DFT results

r²SCAN gives V2CSn MAX phase [P63/mmc] a formation enthalpy of -0.41 eV per atom.

HSE06 predicts that Ir4GeSi [#99] has a formation enthalpy of -0.17 eV per atom.